DFT results

CCSD(T)//ωB97X-D3(BJ) predicts that the gas-phase dissociative electron attachment e⁻ + RhMeCl → RhCl⁻ + CH3 (remark: not checked against measurements) has an E<sub>th</sub> (thermochemical, 0 K) of 0.63 eV. PBE0-D3(BJ)//ωB97X-D3(BJ) gives the gas-phase dissociative electron attachment e⁻ + c-C5HF7 → C5F7⁻ (SMILES FC1=[C]C(F)(F)C(F)(F)C1(F)F) + H (parent molecule: 1,3,3,4,4,5,5-heptafluorocyclopentene) (remark: not checked against measurements) an E<sub>th</sub> (thermochemical, 0 K) of 1.67 eV. B2GP-PLYP-D3(BJ)//ωB97X-D3(BJ) predicts that the gas-phase dissociative electron attachment e⁻ + InF2(OH) → InF2 + OH⁻ (remark: not checked against measurements) has an E<sub>th</sub> (thermochemical, 0 K) of 1.64 eV. ωB97M-V//ωB97X-D3(BJ) predicts that dissociative attachment (e + CaI → Ca + I⁻, gas phase) (remark: not checked against measurements) has an E<sub>th</sub> (thermochemical, 0 K) of -0.33 eV. PBE0-D3(BJ)//ωB97X-D3(BJ) gives the gas-phase dissociative ionization e⁻ + Ir(hfac)(CO)2 → Ir(hfac)(CO) + CO⁺ + 2 e⁻ (hfac: hexafluoroacetylacetonato) (remark: not checked against measurements) an E<sub>th</sub> (thermochemical, 0 K) of 17.10 eV. PBE0-D3(BJ)//ωB97X-D3(BJ) gives dissociative electron capture by gaseous RuO<sub>3</sub> to give RuO<sub>2</sub> + O⁻ (remark: not checked against measurements) an E<sub>th</sub> (thermochemical, 0 K) of 2.80 eV. B2GP-PLYP-D3(BJ)//ωB97X-D3(BJ) predicts that the gas-phase DEA channel BCl<sub>2</sub>(OH<sub>2</sub>) + e⁻ → BCl<sub>2</sub>⁻ + H<sub>2</sub>O (remark: not checked against measurements) has an E<sub>th</sub> (thermochemical, 0 K) of -0.95 eV. B2GP-PLYP-D3(BJ)//ωB97X-D3(BJ) gives NH<sub>2</sub>⁻ formation via the gas-phase ion-pair process Mg(NH<sub>2</sub>) + e → NH<sub>2</sub>⁻ + Mg⁺ + e (remark: not checked against measurements) an E<sub>th</sub> (thermochemical, 0 K) of 8.83 eV.